Relaxed structures from a DFT study of these cases:
- bulk tetragonal (P4mm) PbTiO3; stress-free
- bulk cubic perovskite SrRuO3; stress-free
- bulk cubic perovskite SrVO3; stress-free
- a shorted capacitor of tetragonal (P4mm) PbTiO3 (001) on SrO-ended SrRuO3(001) and under SrO-ended SrVO3(001); 17 cation planes thick, ending in TiO2, cubic perovskite SrRuO3 and cubic perovskite SrVO3 strained to fit the film, abrupt single-domain model

They can include metastable forms, forms that only their symmetry keeps from distorting, and reference structures, such as a clean host or a free molecule. Many lattices were held, and may come from another functional. Learned potentials proposed many of the starting structures, and made any amorphous part.

A periodic stack of film and electrode (46 O, 8 Pb, 3 Ru, 8 Sr, 9 Ti and 3 V atoms), relaxed in r2SCAN+rVV10 with its third lattice vector free:
77
Lattice="3.8785 0 0 0 3.8785 0 1.9393 1.9393 62.0184" pbc="T T T"
Ti 1.939 1.939 1.805
O 3.879 1.939 2.025
O 1.939 3.879 2.025
Pb 3.879 3.879 3.748
O 1.939 1.939 4.021
Ti 1.939 1.939 5.85
O 3.879 1.939 6.072
O 1.939 3.879 6.072
Pb 3.879 3.879 7.795
O 1.939 1.939 8.066
Ti 1.939 1.939 9.895
O 3.879 1.939 10.117
O 1.939 3.879 10.117
Pb 3.879 3.879 11.837
O 1.939 1.939 12.108
Ti 1.939 1.939 13.936
O 3.879 1.939 14.157
O 1.939 3.879 14.157
Pb 3.879 3.879 15.876
O 1.939 1.939 16.145
Ti 1.939 1.939 17.972
O 3.879 1.939 18.194
O 1.939 3.879 18.194
Pb 3.879 3.879 19.911
O 1.939 1.939 20.18
Ti 1.939 1.939 22.007
O 3.879 1.939 22.228
O 1.939 3.879 22.228
Pb 3.879 3.879 23.945
O 1.939 1.939 24.212
Ti 1.939 1.939 26.038
O 3.879 1.939 26.262
O 1.939 3.879 26.262
Pb 3.879 3.879 27.984
O 1.939 1.939 28.241
Ti 1.939 1.939 30.059
O 3.879 1.939 30.318
O 1.939 3.879 30.318
Sr 3.879 3.879 32.03
O 1.939 1.939 32.262
V 1.939 1.939 34.021
O 3.879 1.939 34.096
O 1.939 3.879 34.096
Sr 3.879 3.879 35.909
O 1.939 1.939 35.958
V 1.939 1.939 37.839
O 3.879 1.939 37.853
O 1.939 3.879 37.853
Sr 3.879 3.879 39.715
O 1.939 1.939 39.753
V 1.939 1.939 41.641
O 3.879 1.939 41.623
O 1.939 3.879 41.623
Sr 3.879 3.879 43.394
O 1.939 1.939 43.542
O 3.879 3.879 45.785
Sr 1.939 1.939 46.067
O 3.879 1.939 47.849
O 1.939 3.879 47.849
Ru 3.879 3.879 47.822
Sr 1.939 1.939 49.893
O 3.879 3.879 49.884
O 3.879 1.939 51.906
O 1.939 3.879 51.906
Ru 3.879 3.879 51.881
Sr 1.939 1.939 53.847
O 3.879 3.879 53.922
Ru 3.879 3.879 55.901
O 3.879 1.939 56
O 1.939 3.879 56
Sr 1.939 1.939 57.725
O 3.879 3.879 57.982
Ti 3.879 3.879 59.789
O 3.879 1.939 59.968
O 1.939 3.879 59.968
Pb 1.939 1.939 61.72
O 3.879 3.879 61.991

A periodic stack of film and electrode (46 O, 8 Pb, 3 Ru, 8 Sr, 9 Ti and 3 V atoms), relaxed in r2SCAN+rVV10 with its third lattice vector free:
77
Lattice="3.8785 0 0 0 3.8785 0 1.9393 1.9393 62.0508" pbc="T T T"
Pb 3.879 3.879 0.05
O 3.879 1.939 1.775
O 1.939 3.879 1.775
Ti 1.939 1.939 2.004
O 1.939 1.939 3.83
Pb 3.879 3.879 4.103
O 3.879 1.939 5.821
O 1.939 3.879 5.821
Ti 1.939 1.939 6.047
O 1.939 1.939 7.872
Pb 3.879 3.879 8.147
O 3.879 1.939 9.862
O 1.939 3.879 9.862
Ti 1.939 1.939 10.088
O 1.939 1.939 11.913
Pb 3.879 3.879 12.187
O 3.879 1.939 13.901
O 1.939 3.879 13.901
Ti 1.939 1.939 14.126
O 1.939 1.939 15.951
Pb 3.879 3.879 16.225
O 3.879 1.939 17.939
O 1.939 3.879 17.939
Ti 1.939 1.939 18.164
O 1.939 1.939 19.989
Pb 3.879 3.879 20.264
O 3.879 1.939 21.979
O 1.939 3.879 21.979
Ti 1.939 1.939 22.204
O 1.939 1.939 24.03
Pb 3.879 3.879 24.306
O 3.879 1.939 26.022
O 1.939 3.879 26.022
Ti 1.939 1.939 26.241
O 1.939 1.939 28.073
Pb 3.879 3.879 28.344
O 3.879 1.939 30.095
O 1.939 3.879 30.095
Ti 1.939 1.939 30.271
O 1.939 1.939 32.078
Sr 3.879 3.879 32.335
O 3.879 1.939 34.06
O 1.939 3.879 34.06
Ru 1.939 1.939 34.158
O 1.939 1.939 36.136
Sr 3.879 3.879 36.211
O 3.879 1.939 38.149
O 1.939 3.879 38.149
Ru 1.939 1.939 38.175
O 1.939 1.939 40.171
Sr 3.879 3.879 40.162
Ru 1.939 1.939 42.231
O 3.879 1.939 42.205
O 1.939 3.879 42.205
Sr 3.879 3.879 43.985
O 1.939 1.939 44.267
O 3.879 3.879 46.507
Sr 1.939 1.939 46.656
O 3.879 1.939 48.427
O 1.939 3.879 48.427
V 3.879 3.879 48.409
Sr 1.939 1.939 50.334
O 3.879 3.879 50.296
O 3.879 1.939 52.194
O 1.939 3.879 52.194
V 3.879 3.879 52.207
Sr 1.939 1.939 54.142
O 3.879 3.879 54.09
O 3.879 1.939 55.954
O 1.939 3.879 55.954
V 3.879 3.879 56.029
O 3.879 3.879 57.79
Sr 1.939 1.939 58.035
O 3.879 1.939 59.752
O 1.939 3.879 59.752
Ti 3.879 3.879 60.018
O 3.879 3.879 61.836
